Calculated properties

The (110) surface of SnTa8 [#139] (t_film = 20.8 Å) was studied in MACE-MPA-0 (machine-learned potential), where its surface energy γ equals 2.66 J m-2. Within LDA, the (100) surface of GaIn4NAs4 [#82] (t_film = 18.2 Å) is found to have a calculated bandgap energy of 0.46 eV. Within LDA, the (010) surface of AgCoLa2 [#11] (t_film = 11.1 Å) is found to have a calculated bandgap energy of 0.00 eV. Sn2Ag4Se5 [#2] was studied in LDA, where its near-Fermi-level density of states (DOS, window half-width ≈ 0.4 eV) equals 0.464 states/eV per atom. Y3AuAl3Si2 [P31m] was studied in PBEsol, where its near-Fermi-level density of states (DOS, window half-width ≈ 0.4 eV) equals 0.453 states/eV per atom. The (010) surface of double perovskite MoFeCa2O6 (t_film = 11.0 Å) was studied in PBEsol, where its calculated bandgap energy equals 0.00 eV. Substitutional Se on the Zn site in spinel Ga2ZnO4 (1 out of 4) was studied in HSE06, where its energy of substitution equals 5.56 eV. Within HISS+SOC, the (100) surface of CuAuRb2Te2 [#12] (t_film = 8.0 Å) is found to have a conduction band minimum below the vacuum level of 1.83 eV. GaInSb2 [#26] was studied in r2SCAN, where its calculated ε(lowest unoccupied) − ε(highest occupied) equals 0.070 eV. Within r2SCAN+SOC, Al4FeLa [#51] is found to have a near-Fermi-level density of states (DOS, window half-width ≈ 0.4 eV) of 0.560 states/eV per atom. Within HSE06, a neutral vacancy on the S sublattice (next to 4 Zn) in Zn4HgS2Te3 [#8] (supercell of 30 atoms) is found to have a mean radial displacement of the defect's first coordination shell (positive outward) of 0.007 angstrom and a maximum host-atom displacement of 0.676 angstrom. Substitutional Pd on the Pt site in PtMn3Nb2 [#194] (1 out of 6) was studied in r2SCAN, where its energy of substitution equals 1.07 eV. Within r2SCAN+rVV10, substitutional Ni on the Cu site (site 1 of 2) in tetragonal Cu3AsS4 (1 out of 15) is found to have an energy of substitution of 0.27 eV. A neutral Ba vacancy in BaInTaO5 [C2/c] (32-atom cell) was studied in DD-RSH-CAM, where its calculated ε(lowest unoccupied) − ε(highest occupied) equals 3.794 eV, its net spin magnetization integrated over the cell equals 2 Bohr magnetons and its max. atomic spin moment m_s equals 0.731 Bohr magnetons. Within HSE06, Sn2Zn2Cu4TeS5Se2 [#1] (well-separated dopants) is found to have a unit-cell edge length a of 7.935 angstrom, a b-axis lattice constant of 10.47 angstrom, a c of 10.49 angstrom and a shortest Te–Te distance of 5.582 angstrom. Within r2SCAN+D3(BJ), a 2D sheet of Ti2CF2 [#164] (1-layer slab) is found to have a WF of 4.62 eV. The (10-10) surface of AlCu2Ba [#166] (t_film = 7.4 Å) was studied in LDA, where its calculated bandgap energy equals 0.00 eV. PtSnTi2Se8 [#12] was studied in PBEsol+DMFT, where its largest persistent d-electron local moment in the paramagnet equals 0.042 Bohr magnetons and its maximum equal-time d-shell moment equals 1.456 Bohr magnetons. Within r2SCAN, substitutional Au on the Ir site in A15 IrTi3 [#223] (1 out of 8) is found to have a near-Fermi-level density of states (DOS, window half-width ≈ 0.4 eV) of 1.228 states/eV per atom. Neutral Se on the S site in In3Se2S [#12] (36-atom simulation cell, with respect to the elemental phases) was studied in rev-vdW-DF2 (remark: doubtful: it includes the strain energy of another functional's geometry), where its E_f equals 0.35 eV. Te substituting for S (next to 1 S) in BaPd2S4 [P21/m] (1 in 32) was studied in r2SCAN+D3(BJ)+SOC, where its calculated widest DOS gap near the Fermi level E_F equals 1.055 eV and its calculated ε(lowest unoccupied) − ε(highest occupied) equals 1.055 eV. The (001) surface of FeGeO3 clinopyroxene (t_film = 10.0 Å) was studied in vdW-DF, where its ionisation energy equals 4.71 eV. The (100) surface of Ir2HfSc [#139] (t_film = 8.8 Å) was studied in r2SCAN (remark: doubtful), where its near-Fermi-level density of states (DOS, window half-width ≈ 0.2 eV) equals 0.583 states/eV per atom. Ni4Pt3Co2Fe3 [#6] was studied in r2SCAN, where its near-Fermi-level density of states (DOS, window half-width ≈ 0.4 eV) equals 0.561 states/eV per atom, its spin polarization P close to the Fermi level equals -43.07 % and its max. atomic spin moment m_s equals 3.197 Bohr magnetons.